Calculated properties

According to rev-vdW-DF2, XeF2 adsorbed on Ru(0001), with a quarter layer of O in hcp hollows (2×2) (coverage 0.99 per nm², reacted: split into Xe (on Ru) and 2 × F (on Ru), 2 Xe-F bonds opened) has a shortest bond from adsorbate F to surface Ru of 1.94 Å.